Simulation summary

With PBEsol, we obtain for PbSe$_2$ (301) (I4/mcm) a surface energy per unit area of 0.3 J m-2.
Calculations on Sc$_2$HfN$_2$ (01$\bar{1}$8) (R$\bar{3}$m) with r2SCAN yield a surface energy per unit area of 1.5 J m-2.
Calculations on Ca2N (R-3m) with rev-vdW-DF2 yield an interlayer sliding barrier of 0.98 meV/Å^2 and an interlayer sliding barrier (at the harder gap if there are two) of 0.98 meV/Å^2.
Calculations on tetragonal Ag2CuTaTe4 (P-42m, #111) with r2SCAN yield a shear modulus of 13 GPa and a Young's modulus (Y) of 34 GPa.